Simulation summary

According to DD-r²SCAN, a pair made of a Mg-for-Al substitution and a C-for-O substitution in corundum (Al2O3) (most stable geometry for each charge state) (remark: the supercell may bias an open shell's anisotropy; not checked against measurements) has a min eig(P_ij), elastic dipole tensor, q = -1, E_F − E_VBM = 0 (positive for expansion) of 10.0 eV, a second-largest principal value of the elastic dipole tensor P_ij at q = -1 with the Fermi level at the valence band edge (positive sign for expansion) of 16.3 eV and a largest principal elastic dipole component, q = -1, Fermi level referenced to and set at the VBM (positive sign for lattice dilation) of 25.4 eV.